Calculated properties

We ran scalar-relativistic r2SCAN on a free pair of neutral phosphorus and rhodium atoms (lowest-energy state found, ratio of the interatomic potential to the unscreened nuclear repulsion) (remark: not checked against measurements) and found that its Coulomb screening function at an internuclear distance of 0.5 Å is 0.0641, its Coulomb screening function at an internuclear distance of 0.6 Å is 0.0440, its Coulomb screening function at an internuclear distance of 0.7 Å is 0.0312, its Coulomb screening function at an internuclear distance of 0.8 Å is 0.0221, its Coulomb screening function at an internuclear distance of 0.9 Å is 0.0151 and its Coulomb screening function at an internuclear distance of 1 Å is 0.0101.